Experimentally, BiAsO4 (phase not stated) has a formation enthalpy of -795.21 kJ/mol (298.15 K). When bismuth arsenate (I4_1/amd, no. 141) is calculated with vdW-DF-cx, the ΔEf is -1.38 eV/atom.

We ran r²SCAN on Ca2BeSi3N6 (P1) and found that its ΔEf is -1.42 eV/atom.

We ran r2SCAN+rVV10 on NiSi3P4 (I-42m, no. 121) and found that its ΔEf is -0.30 eV/atom.

When CaSnTe2 (calcium tin telluride) (R-3m, no. 166) is calculated with r2SCAN+rVV10, the ΔEf is -1.05 eV/atom.